First-principles data

compound & symmetry & system & method & remark & result \\
\hline
amorphous Al$_2$O$_3$ with 7.2 OH/nm² & - & reaction C3H9OSi* + H2O → C3H10OSi + OH* at a full inhibitor layer of (dimethylamino)trimethylsilane (bound by SiMe3(NMe2) + H* → SiC3H9* + C2H7N; 2.7 per nm²), 1.11 nm² cell, gas at 10 Pa & transition-state theory on HSE06-D3(BJ)//r2SCAN+rVV10 & r2SCAN+rVV10 missed its lab check on layers' densities and losses; a higher saddle may lie on the way; one patch of a glass that a learned potential made; other bonds change too; the slab has a lower form & base-10 logarithm of the per-site net rate in s⁻¹ at 150 °C, assuming no competing reactions -6.4; base-10 logarithm of the per-site net rate in s⁻¹ at 250 °C, assuming no competing reactions -5.1; base-10 logarithm of the per-site net rate in s⁻¹ at 350 °C, assuming no competing reactions -4.2; base-10 logarithm of the per-site net rate in s⁻¹ at 450 °C, assuming no competing reactions -3.5 \\
hydroxylated monoclinic HfO$_2$(-111) with terminal and bridging OH densities of 2.3 and 2.3 nm⁻² respectively & - & band of the bend of OH bonded to two Hf (the 2nd highest in wavenumber of 5 such; one mode per cell) at the reacting site after the step O-HfCl3* + H2O → O-HfCl2(OH)* + HCl (earlier: HfCl4 binds at O-H and loses Cl as HCl), 1.3 nm² cell & PBEsol & not checked against measurements; the product may have lower forms; rough, from few k-points & in-plane infrared intensity I$_x$ + I$_y$ per cell 270 km/mol \\
the gas-phase dissociative ionization e⁻ + SeF2 → SeF⁺ + F + 2 e⁻ & - & - & B2GP-PLYP-D3(BJ)//ωB97X-D3(BJ) & not checked against measurements & thermochemical threshold at 0 K 13.22 eV \\
5-layer stack of WS2 in AbA BaB AcA CaC AcA stacking & - & sites lettered from the bottom, anions in capitals & LDA & not checked against measurements & VBM relative to the vacuum level above -5.310 eV; conduction band edge with respect to the vacuum level above the slab -4.379 eV \\
amorphous InGaZnO4 (cooled at 270 K/ps) & - & O atom (bonded to 2 In and 1 Ga; 3.45 Å from the defect) at interstitial H (charge -1; as a hydroxyl; nearest metals Ga at 2.4 Å, In at 2.5 Å, Zn at 2.5 Å, In at 2.8 Å and In at 2.8 Å) & r2SCAN & not checked against measurements; a learned potential made the glass; metals trap two of the electrons, and in HSE06 such forms are almost never as stable as charge +1; includes a lasting rearrangement of the glass; without the cell's charged background, about 0.2 eV higher per unit of positive charge; with the core hole its sign may differ & O 1s binding energy shift without final-state effects, relative to the O average in the defect-free film -0.46 eV; O 1s BE shift (initial state only, same atom, defective minus pristine) -0.09 eV \\
bare Co(0001) & - & reaction MoO2Cl2 → MoOCl2* + O* at a full inhibitor layer of aniline (bound by aniline → C6H6N* + ½ H2; 2.0 per nm²), less one molecule per cell,, 1.47 nm² cell & rev-vdW-DF2//r2SCAN+rVV10 & not checked against measurements; the inhibitors move aside, over an unknown barrier & reaction energy from the separated reactants to the adsorbed products -1.95 eV \\
Ge(100)-(2×1):Cl with one Cl per dimer atom & - & etch step (*Ge)2(*GeCl)GeCl + NH3(g) → (*Ge)2(*GeCl)Ge(NH2) + HCl(g) (NH3 replacing Cl), 1.28 nm² cell & HSE06-D3(BJ)//r2SCAN+rVV10 with a ωB97M-V cluster correction & r2SCAN+rVV10 missed its lab check on barriers; the saddle may be that of another motion & activation barrier relative to the adsorbed reactants 0.91 eV; transition-state energy relative to the separated reactants 0.55 eV; energy barrier for the reverse reaction, starting from an intermediate 0.04 eV; effective activation energy E$_a$,eff (largest rise from any state to any subsequent state, desorption included) 0.96 eV \\
Ru & Fm-3m & Al on Ru's site at the intrinsic stacking fault on (111), relative to its site in the bulk & PBEsol on rescaled r2SCAN geometries (VASP) & not checked against measurements; the reference site may not be converged & site energy ΔE in a hexagonal (ABA) stacking environment, 1.1 Å from the central plane of the planar defect 0.318 eV; E$_{site}$ at d = 3.2 Å from the fault center (cubic layer) 0.080 eV; E$_{site}$ at d = 5.4 Å from the fault center (cubic layer) -0.080 eV \\
interstitial H in amorphous In-Ga-Zn oxide (In:Ga:Zn = 2:2:1) & - & 168-atom sample no. 4, Fermi level at the conduction band minimum, against ½H2 & r2SCAN & a learned potential made the glass; the activation energy is too high, to judge by measurements & combined formation (lowest) and long-range migration energy, E$_f$ + E$_b$, in the +1 charge state 0.18 eV \\
6R-CaSi$_2$ & R-3m & - & RPBE & not checked against measurements & S$_F$, summed over both spins 6.73 Å⁻²; ⟨v$_F$⟩ 6.22 ×10⁵ m/s; Fermi-level DOS per atom 0.162 states/(eV atom) \\
Hf(NMe2)4 adsorbed on bare Rh(111) & - & coverage 1.01 per nm², intact & rev-vdW-DF2 & - & min. d(Hf–Rh), adsorbate Hf to surface Rh 2.79 angstrom \\
Si(100)-(2×1):H, one H per surface dimer atom & - & reaction Si-H* + AlMe2(OiPr) → Si-AlMe(OiPr)* + CH4 (ligand exchange on a hydrogen-ended surface), 1.18 nm² cell & ωB97M-V//r2SCAN+rVV10 with a CCSD(T) cluster correction & not checked against measurements & binding energy before reaction (negative if bound) -0.61 eV; reaction energy ΔE, separated reactants → separated products -0.85 eV; reaction energy from separated reactants to adsorbed products, before desorption -1.06 eV; desorption energy of the gaseous product 0.21 eV \\
the gas-phase dissociative ionization e⁻ + SrI2 → SrI⁺ + I + 2 e⁻ & - & - & B2GP-PLYP-D3(BJ)//ωB97X-D3(BJ) & not checked against measurements & thermochemical threshold at 0 K 9.18 eV \\
isolated neutral Ar–Ni diatomic system & - & lowest electronic state found, head-on collision, by centre-of-mass energy & scalar-relativistic ωB97M-V & not checked against measurements & classical turning point at 1000 eV 0.4946 angstrom; classical turning point at 3000 eV 0.3299 angstrom \\
oxygen vacancy in amorphous In–Ga–Zn–O (In:Ga:Zn = 1:3:2) & - & 168-atom sample no. 1, Fermi level at the conduction band minimum, against ½O2 & HISS & a learned potential made the glass; not checked against measurements; corrected for the glass's own relaxation & E$_{form}$ (q = +2, most stable site) 3.47 eV \\
isolated neutral Mn–Fe diatomic system & - & lowest electronic state found, head-on collision, by centre-of-mass energy & scalar-relativistic PBE0 & not checked against measurements & classical turning point at 1000 eV 0.512 angstrom; classical turning point at 3000 eV 0.3547 angstrom \\